Simulation summary

[r²SCAN + T-matrix and Boltzmann transport] ZnInGaO4 (R3m), hafnium at the gallium position, ordered cell, q = +1, no phonon-electron scattering, n_def = 1e20 cm⁻³, isotropic average (remark: this method missed its lab check on dopants that give free carriers; the defect's scattering is probably a little low; the real, disordered material conducts heat much less well): lattice thermal conductivity at 300 K (with only the defect's force-constant change) = 23.9 W/(m K)
[r²SCAN + T-matrix and Boltzmann transport] zinc-blende AlAs (F-43m), interstitial Cu, charge +1, no free-carrier scattering, 1e20 defects/cm³ (remark: this method missed its lab check on dopants that give free carriers; the defect's scattering is probably a little low): lattice thermal conductivity at 300 K (with only the defect's force-constant change, as if it had no mass) = 53.4 W/(m K)
[r²SCAN + T-matrix and Boltzmann transport] AlN, cadmium at the aluminum position, charge state -1, free-carrier scattering neglected, defect concentration 1 × 10²⁰ cm⁻³, directionally averaged (remark: this method missed its lab check on dopants that give free carriers): lattice thermal conductivity at 300 K (with only the defect's mass change) = 145 W/(m K)
[r²SCAN + T-matrix and Boltzmann transport] rutile SnO2 (P42/mnm), niobium at the tin position, charge state +1, free-carrier scattering neglected, defect concentration 1 × 10²⁰ cm⁻³, directionally averaged (remark: this method missed its lab check on dopants that give free carriers; the defect's scattering is probably a little low; the change in the bonds probably reaches beyond the atoms calculated): lattice thermal conductivity at 300 K (with only the defect's force-constant change) = 40.3 W/(m K)
[HSE06 (partly with r²SCAN force constants) + T-matrix and Boltzmann transport] α-Al2O3, indium at the aluminum position, charge state -2, off-center In, free-carrier scattering neglected, defect concentration 1×10²⁰ cm⁻³, directionally averaged (remark: the same calculation in r2SCAN missed its lab check on dopants that give free carriers; the defect's scattering is probably a little low; may not be converged in the phonon mesh): lattice thermal conductivity at 300 K (with only the defect's force-constant change) = 28.8 W/(m K)
[PBEsol (partly with r²SCAN force constants) + T-matrix and Boltzmann transport] cubic BAs, phosphorus at the boron position, charge-neutral (remark: the same calculation in r2SCAN missed its lab check; rough, as it's largely extrapolated to long waves; rough, as its electronic state depends on the k-points; the force constants are rough): lattice thermal conductivity at 300 K (1e21 defects/cm³) = 25.2 W/(m K)
[PBEsol (partly with r²SCAN force constants) + T-matrix and Boltzmann transport] InP, silicon at the phosphorus position, charge -1, defect conc. 1E20 cm-3, w/o free-carrier scattering (remark: the same calculation in r2SCAN missed its lab check on dopants that give free carriers; the defect's scattering is probably a little low; the change in the bonds probably reaches beyond the atoms calculated): lattice thermal conductivity at 300 K (with only the defect's force-constant change) = 38.3 W/(m K)
[HSE06 (partly with r²SCAN force constants) + T-matrix and Boltzmann transport] 4H-SiC (P63mc), interstitial Fe, 4H polytype, charge +2, no free-carrier scattering, 1e20 defects/cm³ (remark: the same calculation in r2SCAN missed its lab check on dopants that give free carriers; the defect's scattering is probably a little low): lattice thermal conductivity at 300 K (perpendicular to c) = 243 W/(m K), lattice thermal conductivity at 300 K (along c) = 212 W/(m K)
[r²SCAN + T-matrix and Boltzmann transport] monoclinic HfO2 (P21/c), La on Hf's site, charge -1, no free-carrier scattering, 1e20 defects/cm³, averaged over directions (remark: this method missed its lab check on dopants that give free carriers; the defect's scattering is probably a little low; the host's anharmonic force constants fit less well than usual): lattice thermal conductivity at 300 K (with only the defect's force-constant change) = 10.7 W/(m K)
[r²SCAN + T-matrix and Boltzmann transport] GaN, lanthanum at the gallium position, isotropic average, with 1e20 neutral defects per cm³ (remark: this method missed its lab check): lattice thermal conductivity at 300 K (with only the defect's mass change) = 144 W/(m K), lattice thermal conductivity at 300 K (with only the defect's force-constant change) = 108 W/(m K)
[HSE06 (partly with r²SCAN force constants) + T-matrix and Boltzmann transport] Si, substitutional tantalum atom, defect density 1e20 cm-3, -1 charge state, 2 unpaired spins, electron-phonon scattering not included (remark: the same calculation in r2SCAN missed its lab check on dopants that give free carriers; leaves out scattering by the defect's spin or reorientation; from a small supercell, whose images affect the defect strongly): lattice thermal conductivity at 300 K (with only the defect's mass change) = 63.7 W/(m K), lattice thermal conductivity at 300 K (with only the defect's force-constant change) = 96.5 W/(m K)
[PBEsol (partly with r²SCAN force constants) + T-matrix and Boltzmann transport] cubic diamond (C), substitutional titanium atom, charge-neutral (remark: the same calculation in r2SCAN missed its lab check; rough, as it's largely extrapolated to long waves; from a small supercell, whose images affect the defect strongly): lattice thermal conductivity at 300 K (1e21 defects/cm³) = 191 W/(m K)